Calculated properties

CaSnBi2O8 [Imm2] by r2SCAN0 -> calculated bandgap 1.30 eV